{"compound": "unsupported (110) slab of rutile TiO2 (space group P42/mnm) containing 6 cation layers", "system": "2×1 surface cell, unpassivated surfaces, 2 Nd_Ti and 1 V_O per 38 Å² supercell, dopants in the central layers of the slab", "method": "one-shot HSE06 on r2SCAN+rVV10 orbitals and geometries", "remark": "not checked against measurements", "solution energy (taking up hexagonal Nd2O3 and giving off rutile TiO2) [eV per Nd]": 0.430}